Calculated properties

Q: What does scalar-relativistic r2SCAN give for an isolated pair of neutral N atoms (lowest electronic state found, relative to the separate atoms) (remark: not checked against measurements)?
A: The interatomic potential at 0.6 Å is 63.51 eV, the interatomic potential at 0.7 Å is 24.23 eV, the interatomic potential at 0.8 Å is 4.408 eV, the interatomic potential at 0.9 Å is -4.961 eV and the interatomic potential at 1 Å is -8.730 eV.